Relaxed structures from a DFT study of B on Al's site next to Y on Al's site in AlN (P63mc)

They can include metastable forms, forms that only their symmetry keeps from distorting, and reference structures, such as a clean host or a free molecule. Many lattices were held, and may come from another functional. Learned potentials proposed many of the starting structures, and made any amorphous part.

A supercell with the defect (78 Al, 1 B, 80 N and 1 Y atoms, charge -1, net moment 1 μB), relaxed in HSE06:
160
Lattice="-12.4285 0 0 6.2142 -5.3817 9.9579 -1.5536 13.4542 0" pbc="T T T"
Al -9.323 1.794 -0.001
Al -6.23 1.774 0.011
Al -3.118 1.788 0.01
Al -10.873 4.495 0.003
Al -1.552 4.498 0.004
Al -12.419 7.193 0.012
Al -9.313 7.193 0.013
Al -10.861 9.913 0.046
Al -9.365 12.517 0.045
Al -6.238 12.548 0.01
Al -12.449 12.568 0.154
N -7.852 -1.03 1.947
N -4.714 -0.919 1.903
N -1.662 -0.878 1.868
N -6.261 1.745 1.913
N -9.321 1.819 1.881
N -3.142 1.795 1.907
N -0.078 1.883 1.868
N -10.876 4.512 1.906
N -7.764 4.489 1.894
N -4.674 4.463 1.889
N -1.57 4.529 1.9
N -9.301 7.201 1.908
N -6.193 7.152 1.893
N -3.109 7.172 1.892
N 0.023 7.233 1.914
N -7.668 9.806 1.853
N -4.64 9.859 1.897
N -1.559 9.851 1.879
N -10.793 9.987 1.948
N -11.09 -0.77 2.012
Al -10.938 1.012 2.422
Al -1.678 11.655 2.425
Al -7.837 0.816 2.489
Al -4.69 0.871 2.493
Al -1.574 0.903 2.474
Al -9.317 3.604 2.488
Al -6.229 3.558 2.481
Al -3.113 3.592 2.482
Al -0.022 3.641 2.492
Al -10.856 6.316 2.494
Al -7.756 6.281 2.489
Al -4.653 6.254 2.483
Al -1.543 6.319 2.49
Al -6.167 8.936 2.488
Al -9.244 9.025 2.522
Al -3.1 8.96 2.492
Al 0.043 9.065 2.493
Al -7.799 11.565 2.521
Al -4.712 11.652 2.494
B -10.149 11.235 2.692
N -8.945 -2.02 4.161
N -0.243 -1.94 4.302
N 1.548 1.196 4.297
N -6.119 -1.819 4.421
N -3.142 -1.806 4.396
N -7.791 0.865 4.397
N -4.662 0.895 4.397
N -1.553 0.897 4.384
N -9.289 3.65 4.389
N -6.212 3.567 4.387
N -3.107 3.593 4.387
N -0.031 3.656 4.389
N -7.735 6.262 4.39
N -4.662 6.25 4.385
N -1.556 6.304 4.391
N 1.56 6.293 4.395
N -9.242 8.88 4.421
N -6.189 8.946 4.391
N -3.137 8.913 4.391
N 0.018 9.001 4.397
Y 1.647 -0.945 4.606
Al -7.659 -0.943 4.968
Al -4.637 -0.892 5
Al -1.605 -0.912 4.973
Al -6.223 1.779 4.975
Al -3.108 1.799 4.974
Al -9.309 1.868 4.969
Al -0.024 1.865 4.965
Al -7.738 4.494 4.991
Al -4.665 4.469 4.982
Al -1.571 4.517 4.982
Al 1.553 4.499 4.968
Al -9.287 7.127 4.997
Al -6.2 7.165 4.986
Al -3.126 7.151 4.99
Al 0.004 7.191 4.973
Al -7.733 9.844 4.996
Al -1.606 9.815 4.977
Al 1.651 9.78 4.967
Al -4.658 9.857 4.987
N -6.2 -3.595 6.899
N -3.105 -3.594 6.896
N -0.01 -3.604 6.882
N 3.118 -3.59 6.864
N -7.765 -0.907 6.866
N -4.65 -0.887 6.899
N -1.556 -0.897 6.879
N 1.567 -0.912 6.934
N -6.213 1.793 6.88
N -3.106 1.801 6.878
N -0.003 1.798 6.866
N 3.112 1.801 6.871
N -7.753 4.486 6.895
N -4.661 4.486 6.882
N -1.557 4.491 6.883
N 1.558 4.485 6.867
N -9.314 7.156 6.899
N -6.216 7.173 6.883
N -3.121 7.162 6.889
N -0.005 7.177 6.875
Al -6.204 -1.794 7.469
Al -3.103 -1.796 7.477
Al 0.006 -1.799 7.463
Al 3.111 -1.799 7.487
Al -7.769 0.895 7.459
Al -4.655 0.905 7.478
Al -1.551 0.899 7.462
Al 1.555 0.887 7.454
Al -6.203 3.587 7.486
Al -3.109 3.595 7.477
Al 0.005 3.588 7.454
Al 3.11 3.592 7.466
Al -7.755 6.279 7.505
Al -4.678 6.279 7.499
Al -1.562 6.283 7.478
Al 1.546 6.274 7.466
Al -6.209 8.956 7.502
Al -3.111 8.952 7.488
Al 0 8.971 7.463
Al 3.115 8.961 7.466
N 0.018 3.577 9.343
N -4.671 -4.482 9.399
N -1.563 -4.515 9.391
N 1.546 -4.489 9.368
N 4.646 -4.481 9.358
N -6.215 -1.773 9.361
N -3.108 -1.79 9.371
N -0.012 -1.813 9.375
N 3.119 -1.8 9.383
N -4.654 0.911 9.378
N -1.552 0.901 9.365
N 1.559 0.897 9.363
N 4.67 0.908 9.364
N -6.19 3.6 9.388
N -3.109 3.603 9.373
N 3.111 3.588 9.36
N -7.775 6.284 9.4
N -4.705 6.296 9.388
N -1.576 6.274 9.372
N 1.529 6.272 9.358
Al -6.236 -3.57 9.946
Al 1.548 -0.905 9.938
Al -1.529 4.472 9.943
Al 3.079 7.179 9.947
Al -1.554 -0.895 9.957
Al 0.009 1.791 9.951
Al 3.108 1.796 9.952
Al 1.558 4.482 9.955
Al 4.666 4.483 9.955
